First-principles data

Formula	Symmetry	Case	Theory	Remark	Result
ordered Si2.5Ge0.5C2	Imm2	-	DFT (PBEsol)	-	volume 11.8 Å³/atom
La2ScAlO6	P4/mmm	under an applied pressure of 4 GPa	r2SCAN meta-GGA	-	volume 11.9 Å³/atom
In2AlGaO6	R3	+2.4% biaxial strain in the (0001) plane	HSE06@PBE	-	theoretical smallest direct gap 3.242 eV
InGaCdO4	R3m	-	revPBE	-	theoretical band gap 0.86 eV
ordered Sn0.5Ge0.5	P63/mmc	-	r2SCAN meta-GGA	-	energy of formation 0.29 eV/atom
SnCdS2	-	nanosheet	DFT (PBE)	doubtful	ionization energy 5.65 eV
YIn2N3	Immm	-	WC	-	theoretical smallest direct gap 0.430 eV
WC-type tantalum(IV) carbide	P-6m2	-	PET-MAD-S 1.6 (machine-learned potential)	-	lowest optical phonon at the zone centre (negative if imaginary) 429.8 cm⁻¹
HfTiO4	P-4m2	-	r2SCAN meta-GGA	-	volume 10.4 Å³/atom
ordered CdS0.5Se0.5	P3m1	(10-10) biaxial strain, ε = +1.6%	Stillinger-Weber (force field)	-	energy relative to the unstrained cell 4.906 meV/atom; mean in-plane stress, positive in tension 1.829 GPa
TaMo3S8	Pmm2	-2.4% axial strain in the [001] direction	r2SCAN+D3(BJ)	-	density of states within about 0.4 eV of the Fermi level 0.216 states/eV per atom; energy relative to the unstrained cell 7.373 meV/atom; uniaxial stress, positive in tension -5.311 GPa
TaWMo2Se8	P3m1	-	DFT-LDA	doubtful: it includes the strain energy of another functional's geometry	energy of formation -0.70 eV/atom